{"formula": "(101) surface of α-cristobalite SiO2 with a single-silanol density of 4.9 nm⁻²", "case": "C atom (in C8H22HfN3; bonded to 2 H, N and C; one of 4 alike) of the adsorbed product of the step O-Hf(NEt2)3* + NH3 → O-Hf(NH2)(NEt2)2* + HNEt2 (earlier: Hf(NEt2)4 binds at O-H and loses NEt2 as HNEt2), θ = 0.61 nm⁻²", "xc": "r2SCAN ΔSCF on r2SCAN+rVV10 geometries", "remark": "not checked against measurements; the product may have lower forms", "core-level C 1s binding-energy shift (relative to C bonded to 2 H, N and C in gaseous Hf(NEt2)4) [eV]": 0.14, "initial-state part of the C 1s shift (relative to C bonded to 2 H, N and C in gaseous Hf(NEt2)4) [eV]": 0.47, "final-state (screening) part of the C 1s shift (relative to C bonded to 2 H, N and C in gaseous Hf(NEt2)4) [eV]": -0.33}
{"formula": "Mo(110), with half a layer of O in threefold hollows (2×1)", "case": "C atom (in CH3; bonded to 3 H, and to 3 Mo of the surface) of reacted AlMe2Cl (split into CH3AlCl (on Mo and O) and CH3 (on Mo)), coverage 0.89 per nm²", "xc": "PBEsol ΔSCF on r2SCAN+rVV10 geometries", "remark": "not checked against measurements; other products may be lower", "C 1s core-level shift with respect to C bound to 3 H and Al in gaseous dimethylaluminum chloride, after addition of the adsorbate-free surface work function [eV]": -0.96}
{"formula": "model 4 of SiO2 on polar 4H-SiC surfaces", "case": "C atom (bonded to 4 Si at 1.88 to 1.90 Å; 6.4 Å into the 4H-SiC from the interface at the Si face (0001) of 4H-SiC) in a stack", "xc": "PBEsol ΔSCF on HSE06 geometries", "remark": "atoms' shifts narrowly missed their lab check; one small model of the interface", "C 1s chemical shift from the average binding energy in the bulk-like region of the 4H-SiC [eV]": 0.00, "initial-state component of the C 1s BE shift (vs. mean BE inside the 4H-SiC) [eV]": 0.00, "C 1s binding-energy shift due to final-state effects (reference: average line inside the 4H-SiC) [eV]": 0.00}
{"formula": "β-Si3N4(0001) surface with 6.0 NH2 and 6.0 NH groups per nm²", "case": "C atom (bonded to 3 H and Al; one of 2 alike) of intact adsorbed AlHMe2, θ = 0.67 nm⁻²", "xc": "HSE06 ΔSCF on r2SCAN+rVV10 geometries", "remark": "not checked against measurements", "core-level C 1s binding-energy shift (relative to C bonded to 3 H and Al in gaseous AlHMe2) [eV]": -2.52}
{"formula": "clean (0001) face of Al2O3 in the alpha phase", "case": "C atom (bonded to H and 2 C) of intact adsorbed acetylacetone (enol), θ = 0.73 nm⁻²", "xc": "PBEsol ΔSCF on r2SCAN+rVV10 geometries", "remark": "not checked against measurements; at best metastable, as a reacted form is lower; less sure, as electrons probably drifted into a level that the hole pulls down", "shift in carbon 1s binding energy from that of carbon bonded to hydrogen and 2 carbon atoms in acetylacetone vapour [eV]": 0.37}
{"formula": "clean Ru(0001) surface", "case": "C atom (bonded to H and 2 C, and to Ru of the surface) of intact adsorbed acetylacetone (enol), θ = 0.99 nm⁻²", "xc": "r2SCAN ΔSCF on r2SCAN+rVV10 geometries", "remark": "not checked against measurements", "core-level C 1s binding-energy shift (relative to C bonded to H and 2 C in gaseous Hacac, after adding the adsorbate-free surface's work function) [eV]": -0.67, "initial-state part of the C 1s shift (relative to C bonded to H and 2 C in gaseous Hacac, after adding the adsorbate-free surface's work function) [eV]": 2.14, "final-state (screening) part of the C 1s shift (relative to C bonded to H and 2 C in gaseous Hacac, after adding the adsorbate-free surface's work function) [eV]": -2.81}
{"formula": "OH-terminated m-HfO2(-111) (terminal OH: 2.3 nm⁻², bridging OH: 2.3 nm⁻²)", "case": "C atom (bonded to 3 H and Si; one of 3 alike) of intact adsorbed SiHMe3, θ = 0.76 nm⁻²", "xc": "PBEsol ΔSCF on r2SCAN+rVV10 geometries", "remark": "not checked against measurements", "core-level C 1s binding-energy shift (relative to C bonded to 3 H and Si in gaseous SiHMe3) [eV]": -0.38}
{"formula": "bare Ir(111)", "case": "C atom (bonded to 3 H and C) of intact adsorbed EtCOOH, coverage 0.98 per nm²", "xc": "r2SCAN ΔSCF on r2SCAN+rVV10 geometries", "remark": "not checked against measurements; the hole is probably overscreened in this small cell", "binding-energy shift of the C 1s photoelectron peak, vacuum-referenced by adding the adsorbate-free surface's work function, relative to C attached to 3 H and one C in gas-phase propanoic acid [eV]": -0.12, "final-state (screening) part of the C 1s shift (relative to C bonded to 3 H and C in gaseous EtCOOH, after adding the adsorbate-free surface's work function) [eV]": -1.25}
{"formula": "clean Rh(111) surface", "case": "C atom (in C6H18N3Si; bonded to 3 H and N; C-N 1.47 Å; one of 5 alike) of reacted SiH(NMe2)3 (split into C6H18N3Si (on Rh) and H (on Rh)), θ = 1.01 nm⁻²", "xc": "PBEsol ΔSCF on r2SCAN+rVV10 geometries", "remark": "not checked against measurements; other products may be lower", "E_B(C 1s) + Φ(adsorbate-free surface) − E_B(C 1s, C bonded to 3 H and N in gas-phase SiH(NMe2)3) [eV]": -0.43}
{"formula": "Si(100)-(2×1) with every dimer capped by one OH and one H, the OH groups aligned on one side of the row", "case": "C atom (bonded to 3 H and Ga; one of 3 alike) of intact adsorbed GaMe3, θ = 0.85 nm⁻²", "xc": "HSE06 ΔSCF on r2SCAN+rVV10 geometries", "remark": "not checked against measurements", "C 1s core-electron binding energy shift (ΔCEBE) from C attached to 3 H and one Ga in gaseous Me3Ga [eV]": -1.96}
{"formula": "clean Co(0001) surface", "case": "C atom (bonded to 3 H and O) of intact adsorbed MeOH, θ = 1.19 nm⁻²", "xc": "PBEsol ΔSCF on r2SCAN+rVV10 geometries", "remark": "not checked against measurements", "core-level C 1s binding-energy shift (relative to C bonded to 3 H and O in gaseous MeOH, after adding the adsorbate-free surface's work function) [eV]": -1.18}